formula & space group & system & theory & result \\
\hline
BaN3Cl & P21/m & neutral N vacancy (2-fold site), 30-atom cell & HLE16 & net spin magnetisation per cell 1.007 μ_B \\
Hf$_3$ZrC$_4$ & P4/mmm & - & r2SCAN meta-GGA & a 3.295 Å; c-axis lattice parameter 9.314 Å \\